{"formula": "W3Ti2NbN6", "sg": "P3m1, No. 156", "xc": "SCAN", "D(E) averaged from about 0.4 eV below to about 0.4 eV above EF [states/eV per atom]": 0.388}